Calculated properties

We ran r2SCAN+rVV10 on Rb3Bi2SbTe6 (C2/m) and found that its formation enthalpy is -0.69 eV/atom.